Simulation summary

DFT-HSE06 predicts that MgHf₂O₅(001) surface (#63) (outermost layer O, subsurface HfO, from the bulk band edges) has an electron affinity of 1.0 eV.
DFT-r2SCAN predicts that interstitial Ag diffusion in BAs (zinc-blende, q=+1) (remark: this method missed its lab check) has a ΔE_m for three-dimensional migration of 1.15 eV.
r2SCAN with HSE06 band edges gives a Na antisite on the Lu site (Na_Lu) in Na₂LuMoO₄(PO₄) (#73) (remark: further charges may be stable) a zero-phonon line (ZPL) for electron capture at q = -1 of 3.38 eV, an E_rel (e⁻ capture at q = -1) of 1.23 eV, an average vibrational quantum for electron capture by a centre of charge -1 of 79 meV, a lower bound on the electron–phonon coupling strength (Huang–Rhys S) for electron capture at defect charge -1 of 15.5, a classical activation energy for non-radiative electron capture by a centre of charge -1 of 0.95 eV and a luminescence band maximum for radiative capture of an electron by the defect with charge -1 of 2.16 eV.
DFT-r2SCAN gives LaCr₆S₈(01-12) surface (#148) (outermost layer a half layer of S, subsurface Cr) a site-projected magnetic moment of the outermost Cr atoms of 2.93 μB.
DFT-r2SCAN gives the (101) surface of Y3ScAl4 (P4/mmm) (ending in half a plane of Sc over Al) a direction-averaged surface stress (tensile positive) of 0.9 N/m.
r2SCAN+rVV10 gives Rb₂PtS₂(001) surface (#71) (outermost layer Rb, subsurface PtS₂) (remark: The ionisation energy lies outside the usual range, so it may be wrong) a Rb surface-atom displacement along the outward normal, referenced to the slab center of -0.20 angstrom.
DFT-r2SCAN predicts that the Mg-Li pair (Mg_Si–Liᵢ) in quartz (SiO₂) (#154) (remark: the host may rearrange around Mg_Si–Li_i(+2)) has a (+2/+1) charge transition level above the VBM of -0.57 eV.
r2SCAN+rVV10 predicts that a neutral H vacancy (V_H) in CaB₂O(OH)₆·2H₂O (#2) (site 2i at 0.4 0.42 0.45, H-rich) has an energy of formation of 3.0 eV.